First-principles data

Formula & System & Method & Remark & Mo 3d5/2 BE (vs. E$_F$, one-point calibration to experiment) [eV] & Mo 3d5/2 chemical shift referenced to the substrate's own Mo 3d5/2 line [eV] \\
\hline
clean (110) surface of molybdenum & surface Mo atom (bonded to 10 Mo, and to C of the adsorbate; level with the adsorbate-free surface's top heavy atom) beside intact adsorbed Ta(NMe2)5, surface concentration Γ = 0.89 nm⁻² & RPBE ΔSCF on r2SCAN+rVV10 geometries & its lab check passed, but had no case like this; partly dissociated, with a bond stretched by over 18%; at best metastable, as a reacted form is lower & 227.67 & -0.22 \\